We ran DFT-PBEsol on the (010) surface of HgZn4Te5 (Imm2) (10.9 Å film) and found that its calculated energy band gap is 1.14 eV. We ran DFT (LDA) on a 2D sheet of ordered Hf0.75Ti0.25SSe (Pm) (1 layer) (remark: doubtful: the gap is so narrow that the bands may be inverted) and found that its electron effective mass is 0.44 m0. We ran DFT (r2SCAN) on Pb_{Bi} in Mg4Ag5Bi (P4/mmm) (1 in 4) (remark: doubtful: the k-mesh, or the interpolation on it, may be too coarse) and found that its length of lattice vector c is 16.96 Å and its ⟨dNN⟩ (dopant site, 14-fold coordination) is 3.320 Å. We ran DFT-PBEsol on RbAuS2 (P4/mbm) and found that its calculated energy band gap is 1.14 eV. When Ca2ZnO3 (Immm) is calculated with GW (G0W0@r2SCAN), the calculated widest band gap in the vicinity of the Fermi level is 4.662 eV and the calculated energy of the lowest unoccupied state relative to the highest occupied state is 4.662 eV. When the (10-11) surface of Ni2AgSn4 (R-3m) (10.9 Å film) is calculated with DFT-PBEsol, the work function φ is 4.35 eV. When ScGeBiTe4 (R3m) is calculated with r2SCAN+rVV10 (remark: doubtful: it includes the strain energy of another functional's geometry), the formation energy from the elements is -0.59 eV atom⁻¹. When InAl4GaSe5S (Cm) is calculated with PET-OMAD-S+D3(BJ) (machine-learned potential), the formation energy from the elements is -0.60 eV atom⁻¹. When the (10-10) surface of MgNi2In (P63/mmc) (3.7 Å film) is calculated with DFT (r2SCAN), the N(E) within ~0.2 eV of EF is 0.791 states/eV per atom. We ran hybrid DFT (HSE06) on Ni6AlCu (C2/m) and found that its N(E) within ~0.4 eV of EF is 0.331 states/eV per atom, its spin polarisation near the Fermi level is -31.86 % and its maximum local spin moment is 0.895 Bohr magnetons. When V_{Pd}^0 (site 5 of 5) in CoPd12In3 (P4/mmm) (32-atom cell) is calculated with DFT (r2SCAN), the N(E) within ~0.4 eV of EF is 0.713 states/eV per atom, the spin polarisation near the Fermi level is -11.87 %, the net magnetic moment of the simulation cell (spin only) is 6.308 Bohr magnetons and the maximum local spin moment is 2.265 Bohr magnetons. We ran DFT-PBEsol on Ca5Y3S8 (R-3m) and found that its N(E) within ~0.4 eV of EF is 0.260 states/eV per atom.